According to r2SCAN on HSE06 geometries, Sn on Hf's site next to W on Hf's site in monoclinic HfO2 (space group P21/c) (charge -2, spin 1, about C1 symmetry, nucleus: O with 1 W at 1.99 Å, 1 Hf at 2.04 Å and 1 Sn at 2.28 Å, 1.99 Å from the atom with the most spin) has a net spin on the atom (in its Voronoi cell) of 0.066 electrons.

According to HSE06 hybrid DFT, a pair made of Si on the C site and C on the Si site (SiC–CSi) in 4H-carborundum (space group P63mc) (4H polytype, charge +1, spin 1/2, on the hexagonal site of C and the quasi-cubic site of Si, about Cs symmetry, nucleus: Si with 3 C at 1.85 to 1.87 Å and 1 Si at 2.26 Å, 2.26 Å from the atom with the most spin, mean of 2 alike) has a net spin on the atom (in its Voronoi cell) of 0.100 electrons, a net s spin on the atom (in its PAW sphere) of 0.002 electrons, a net p spin on the atom (in its PAW sphere) of 0.046 electrons and a net d spin on the atom (in its PAW sphere) of 0.013 electrons.

At the DD-PBE0 on HSE06 geometries level, a pair made of a W-for-Hf substitution and a Mg-for-Hf substitution (WHf–MgHf) in hafnium zirconate (HfZrO4) (space group Pc) (polar orthorhombic phase, Hf and Zr in alternate (001) planes, charge -1, spin 1/2, about C1 symmetry, nucleus: W with 7 O at 1.92 to 2.27 Å, part of the defect and with the most spin) shows a net spin on the atom (in its Voronoi cell) of 0.744 electrons.

At the DD-PBE0 on HSE06 geometries level, a Ni-for-Hf substitution (NiHf) in hafnium(IV) silicate (HfSiO4) (space group I41/amd) (charge -1, spin 3/2, about Cs symmetry, nucleus: Ni with 6 O at 1.99 to 2.13 Å, part of the defect and with the most spin) shows a net spin on the atom (in its Voronoi cell) of 2.206 electrons.

At the r2SCAN on HSE06 geometries level, a pair made of a Cu interstitial defect and Ge on a lattice site (Cu_{i}–Ge_{Si}) in diamond cubic elemental silicon (space group Fd-3m) (charge 0, spin 1/2, about C2v symmetry, nucleus: Si with 4 Si at 2.35 to 2.36 Å, 4.8 Å from the atom with the most spin, mean of 2 alike) (remark: probably depends on the cell's size) shows a net spin on the atom (in its Voronoi cell) of 0.024 electrons.

At the PBEsol on HSE06 geometries level, a Tc-for-Sn substitution (TcSn) in cassiterite (tin(IV) oxide) (charge +2, spin 1/2, about D2h symmetry, nucleus: Sn with 6 O at 2.04 to 2.14 Å, 3.21 Å from the atom with the most spin, mean of 2 alike) shows a net spin on the atom (in its Voronoi cell) of 0.023 electrons.

According to HSE06 hybrid DFT, a pair made of a Sr-for-La substitution and a F-for-O substitution (SrLa–FO) in A-lanthanum sesquioxide (charge +1, spin 1/2, on the O site with 6 La at a mean 2.73 Å, about C1 symmetry, nucleus: F with 5 La at 2.79 to 2.83 Å, 1 Sr at 2.82 Å and 6 O at 3.05 to 3.18 Å, part of the defect, 3.98 Å from the atom with the most spin) (remark: a lower, rearranged state exists) has a net spin on the atom (in its Voronoi cell) of 0.000 electrons.

At the r2SCAN on HSE06 geometries level, Ru on Ga's site in zinc-blende GaP (space group F-43m) (charge -1, spin 1, about C3v symmetry, nucleus: Ga with 4 P at 2.37 to 2.38 Å, 3.84 Å from the atom with the most spin, mean of 3 alike) (remark: the ground state is unsure) shows a net spin on the atom (in its Voronoi cell) of 0.021 electrons.